DFT results

The Zn–Cr complex ($\mathrm{Zn_{Si}}$–$\mathrm{Cr_{i}}$) in c-silicon (charge 0, spin 2, about Cs symmetry, nucleus: Cr with 1 Zn at 2.45 Å and 9 Si at 2.54 to 2.84 Å, part of the defect and with the most spin) was studied in HSE06 (remark: transition-metal guests' couplings missed their lab check; the orbital term is left out, and may be large), where its ⁵³Cr A-tensor principal component of smallest magnitude equals 10.4 MHz, its ⁵³Cr A-tensor principal component of second-largest magnitude equals 18.6 MHz, its strongest principal component of the chromium-53 hyperfine interaction equals 19.2 MHz and its core spin-polarisation contribution to the ⁵³Cr Fermi contact term equals 49.8 MHz.
Within HSE06, Cr on Hf's site in HfZrO4 [Pc] (polar orthorhombic phase, Hf and Zr in alternate (001) planes, charge -2, spin 2, about C1 symmetry, nucleus: Cr with 5 O at 2.05 to 2.28 Å, part of the defect and with the most spin) (remark: transition-metal guests' couplings missed their lab check; the orbital term is left out, and may be large) is found to have a ⁵³Cr A-tensor principal component of smallest magnitude of 13.7 MHz, a ⁵³Cr A-tensor principal component of second-largest magnitude of 31.8 MHz, a strongest principal component of the chromium-53 hyperfine interaction of 32.5 MHz and a core spin-polarisation contribution to the ⁵³Cr Fermi contact term of 52.8 MHz.